Calculated properties

Task: estimate the VASP (PBEsol) with Borisov's relation result for Ag_(1−x)Cu_x (x = 1%) with 40 nm crystallites and Σ5(310) grain boundaries.
Answer: silver activation energy at the solute coverage after annealing 0.368 eV and energy of segregation -0.227 eV